When ordered MgAl₀.₅Ga₁.₅S₂Se₂ (#1) is calculated with HSE06, the calculated band gap E_g is 3.37 eV. We ran r2SCAN on Ir-site Cu (next to 1 Cr and 11 Ir) in CrIr₈ (#139) (1 in 24) and found that its a-axis length is 8.094 angstrom, its unit-cell parameter c is 3.803 angstrom, its average distance from the impurity site to the 12 nearest atoms is 2.724 angstrom and its atomic volume change ΔΩ/Ω_0 is -0.431 %. We ran PBEsol on the neutral F vacancy in AgCu₂BiF₈ (#97) (24-atom cell) and found that its net magnetic moment of the simulation cell (spin only) is 3 μ_B and its largest on-site spin moment is 0.631 μ_B. When alpha-BaZrP2O8 (C2/m) is calculated with LMBJ, the calculated largest E_g near the Fermi energy is 5.546 eV and the calculated occupied-unoccupied gap is 5.546 eV. We ran HSE06 on the (100) CaRhGa₃ surface (#107) (6.3 Å film) and found that its calculated band gap E_g is 0.00 eV. When the (001) surface of PtNiZn3 (C2/c) (4.3 Å film) is calculated with SG4, the electron work function is 4.53 eV. We ran r2SCAN on the (110) Ti₂Te surface (#139) (12.3 Å film) and found that its ⟨d_NN⟩ is 2.784 angstrom, its z_max − z_min of the slab's atomic positions is 10.61 angstrom and its closest atom–atom distance is 2.710 angstrom. When Ru substituting for Rh in RhBO3 (R-3c) (1 in 8) is calculated with mTASK, the net magnetic moment of the simulation cell (spin only) is 1 μ_B and the largest on-site spin moment is 0.893 μ_B.